{"compound": "B2 Mn5 Sn1", "space_group": "I4/mcm, No. 140", "method": "DFT (PBEsol)", "mass density [g/cm3]": 7.710, "average nearest-neighbor distance [Å]": 2.141, "cell length a [Å]": 5.623, "c [Å]": 11.31, "⟨d⟩ from the Sn site to its 10 NNs [Å]": 2.626}
{"compound": "BaPd2O4", "space_group": "P21/m", "method": "hybrid DFT (HSE06)", "mass density [g/cm3]": 6.798, "average nearest-neighbor distance [Å]": 1.958, "cell length a [Å]": 5.719, "b lattice parameter [Å]": 5.915, "c [Å]": 6.370, "lattice angle β of the conventional cell [°]": 110.1}